Simulation summary

## P-6m2 MoP(0001) on P-3m1 MgCl2(0001), fit 2
r2SCAN+rVV10 results
shortest distance across: 2.73 Å
interface dipole: 1.58 eV

## Pm-3m HfRu(110) on Fm-3m CdF2(111), fit 2
r2SCAN+rVV10 results
shortest distance across: 2.10 Å
interface dipole: 0.0464 eV

## hexagonal Ti(10-11)/cubic ScF3(110) junction
r2SCAN+rVV10 results
shortest distance across: 2.01 Å
interface dipole: -1.71 eV

## α-Al(111)/orthorhombic Rh2O3(001) junction
r2SCAN+rVV10 results
shortest distance across: 1.77 Å
interface dipole: -1.79 eV

## Pm-3m ThRh3(110) on P-3m1 CaMg2Bi2(0001)
r2SCAN+rVV10 results
shortest distance across: 2.54 Å
interface dipole: 1.12 eV

## D88 Ti5Si3(0001)/tetragonal ZrO2(101) junction
r2SCAN+rVV10 results
shortest distance across: 2.03 Å
interface dipole: -0.981 eV

## cubic NdSe(100)/cubic BAs(100) junction
r2SCAN+rVV10 results
shortest distance across: 2.76 Å

## hexagonal C(0001)/trigonal SnS2(0001) junction
r2SCAN+rVV10 results
shortest distance across: 3.41 Å
interface dipole: -1.04 eV

## I4/mmm In(110) on P3221 SiO2(01-11)
r2SCAN+rVV10 results
shortest distance across: 2.28 Å

## P6/mmm YGa2(10-11) on Pm-3m KTaO3(110)
r2SCAN+rVV10 results
shortest distance across: 2.14 Å
interface dipole: 0.145 eV

## hexagonal LaGa2(0001)/cubic LiCl(100) junction
r2SCAN+rVV10 results
shortest distance across: 3.03 Å
interface dipole: 1.98 eV

## D8m V5Si3(100)/rock-salt MgO(100) junction
r2SCAN+rVV10 results
shortest distance across: 2.15 Å
interface dipole: 2.13 eV